Simulation summary

* trigonal Ti₂PtSSe₅ (P3m1), at 4 GPa: MN15-L calculated band gap 0.0 eV